{"formula": "HfZrV2O8", "sg": "C222", "xc": "DFT-PBEsol", "remark": "doubtful", "density of states within about 0.4 eV of the Fermi level [states/eV per atom]": 0.439, "spin polarisation near the Fermi level [%]": 95.73}